ordered Li₀.₈Na₀.₂F (I4/mmm, no. 139), Li-site Cd (Cd_Li) (site 1 of 2), 1/20 substitution / DFT-LDA (remark: doubtful: a missing or small moment may come from starting with too little spin, or none) / net spin moment of the cell: 0.000 μB / largest spin moment on one atom: 0.000 μB
TaWS2Se2 (P3m1), Sb substituting for Se (next to 3 Ta), 12.5% Sb / PBE+D3(BJ) / density of states within about 0.4 eV of the Fermi level: 0.304 states/eV per atom
HfSiO4 (I41/amd), (110) surface, 11.6 Å film / PET-OMat-S (machine-learned potential) / surface energy: 1.22 J/m²
HgPd₃ (P6₃/mmc, no. 194) / DFT-LDA / volume: 15.2 Å³ per atom